Fe_1 on W(211) by transition-state theory on PBEsol (remark: the same calculation in r2SCAN+rVV10 missed its lab check on barriers; the prefactor is assumed, and may be tenfold off) => surface exchange rate per path for the adatom at 25 °C 5.7e-20 s⁻¹, surface exchange rate per path for the adatom at 100 °C 1.4e-13 s⁻¹, surface exchange rate per path for the adatom at 250 °C 2.5e-06 s⁻¹, surface exchange rate per path for the adatom at 400 °C 0.027 s⁻¹
Hf_1 on Au(111) by transition-state theory on r2SCAN+rVV10 (remark: this method missed its lab check on barriers; the adatom is metastable, as it's lower once it enters or rearranges the surface; the prefactor is assumed, and may be tenfold off) => surface exchange rate per path for the adatom at 25 °C 3.6e+08 s⁻¹, surface exchange rate per path for the adatom at 100 °C 2.2e+09 s⁻¹, surface exchange rate per path for the adatom at 250 °C 1.7e+10 s⁻¹, surface exchange rate per path for the adatom at 400 °C 5.3e+10 s⁻¹
isolated Co adatom on Al(111) with 25% Si in the top layer by transition-state theory on r2SCAN+rVV10 (remark: not checked against measurements; the adatom is metastable, as it's lower once it enters or rearranges the surface; it's partly embedded in the top layer; the added element's arrangement is assumed; the prefactor is assumed, and may be tenfold off; only a scale, as the barrier is under 3 kT) => surface exchange rate per path for the adatom at 25 °C 1.4e+12 s⁻¹, surface exchange rate per path for the adatom at 100 °C 2.4e+12 s⁻¹, surface exchange rate per path for the adatom at 250 °C 4.7e+12 s⁻¹, surface exchange rate per path for the adatom at 400 °C 7.3e+12 s⁻¹
Nb_1 on Rh(110) by transition-state theory on PBEsol (remark: the same calculation in r2SCAN+rVV10 missed its lab check on barriers; the adatom is metastable, as it's lower once it enters or rearranges the surface; the prefactor is assumed, and may be tenfold off) => surface exchange rate per path for the adatom at 25 °C 790000 s⁻¹, surface exchange rate per path for the adatom at 100 °C 1.5e+07 s⁻¹, surface exchange rate per path for the adatom at 250 °C 4.2e+08 s⁻¹, surface exchange rate per path for the adatom at 400 °C 2.7e+09 s⁻¹
isolated Mo adatom on Ta(110) with 25% Ni in the top layer by transition-state theory on PBEsol (remark: not checked against measurements; the added element's arrangement is assumed; the prefactor is assumed, and may be tenfold off) => surface exchange rate per path for the adatom at 25 °C 2.5e+08 s⁻¹, surface exchange rate per path for the adatom at 100 °C 1.8e+09 s⁻¹, surface exchange rate per path for the adatom at 250 °C 1.7e+10 s⁻¹, surface exchange rate per path for the adatom at 400 °C 5.8e+10 s⁻¹
single Co adatom on a pseudomorphic Co monolayer on Ru(0001) by transition-state theory on RPBE with PBEsol's prefactor (remark: not checked against measurements; it's partly embedded in the top layer; the program warned about an electronic state; the added element's arrangement is assumed; the prefactor is assumed, and may be tenfold off) => surface exchange rate per path for the adatom at 25 °C 170 s⁻¹, surface exchange rate per path for the adatom at 100 °C 21000 s⁻¹, surface exchange rate per path for the adatom at 250 °C 5.2e+06 s⁻¹, surface exchange rate per path for the adatom at 400 °C 1.1e+08 s⁻¹
single vanadium atom on the (100) face of iron by transition-state theory on r2SCAN+rVV10 with RPBE's prefactor (remark: this method missed its lab check on barriers; functionals disagree on its spin; the prefactor is assumed, and may be tenfold off) => surface exchange rate per path for the adatom at 25 °C 0.00014 s⁻¹, surface exchange rate per path for the adatom at 100 °C 0.27 s⁻¹, surface exchange rate per path for the adatom at 250 °C 1500 s⁻¹, surface exchange rate per path for the adatom at 400 °C 170000 s⁻¹
Ge_1 on Mg(0001) by transition-state theory on r2SCAN+rVV10 (remark: this method missed its lab check on barriers; the prefactor is assumed, and may be tenfold off) => surface exchange rate per path for the adatom at 25 °C 140000 s⁻¹, surface exchange rate per path for the adatom at 100 °C 4.1e+06 s⁻¹, surface exchange rate per path for the adatom at 250 °C 1.9e+08 s⁻¹, surface exchange rate per path for the adatom at 400 °C 1.6e+09 s⁻¹
a single Co adatom on Cu(110) by transition-state theory on PBEsol with r2SCAN+rVV10's prefactor (remark: the same calculation in r2SCAN+rVV10 missed its lab check on barriers; the adatom is metastable, as it's lower once it enters or rearranges the surface; the prefactor is assumed, and may be tenfold off) => surface exchange rate per path for the adatom at 25 °C 2.4e+06 s⁻¹, surface exchange rate per path for the adatom at 100 °C 4.3e+07 s⁻¹, surface exchange rate per path for the adatom at 250 °C 1.2e+09 s⁻¹, surface exchange rate per path for the adatom at 400 °C 7.2e+09 s⁻¹
Si_1 on Ir(110) by transition-state theory on PBEsol (remark: the same calculation in r2SCAN+rVV10 missed its lab check on barriers; the prefactor is assumed, and may be tenfold off) => surface exchange rate per path for the adatom at 25 °C 1.5e-07 s⁻¹, surface exchange rate per path for the adatom at 100 °C 0.0011 s⁻¹, surface exchange rate per path for the adatom at 250 °C 27 s⁻¹, surface exchange rate per path for the adatom at 400 °C 7500 s⁻¹
Mn_1 on Ag(110) by transition-state theory on r2SCAN+rVV10 (remark: this method missed its lab check on barriers; the prefactor is assumed, and may be tenfold off) => surface exchange rate per path for the adatom at 25 °C 1.7e+09 s⁻¹, surface exchange rate per path for the adatom at 100 °C 6.8e+09 s⁻¹, surface exchange rate per path for the adatom at 250 °C 3.4e+10 s⁻¹, surface exchange rate per path for the adatom at 400 °C 8.3e+10 s⁻¹
individual Ag adatom on top of the second pseudomorphic Ag layer on Mo(110) by transition-state theory on r2SCAN+rVV10 (remark: not checked against measurements; a lower route may have been missed; the added element's arrangement is assumed; the prefactor is assumed, and may be tenfold off) => surface exchange rate per path for the adatom at 25 °C 0.014 s⁻¹, surface exchange rate per path for the adatom at 100 °C 10 s⁻¹, surface exchange rate per path for the adatom at 250 °C 17000 s⁻¹, surface exchange rate per path for the adatom at 400 °C 1.1e+06 s⁻¹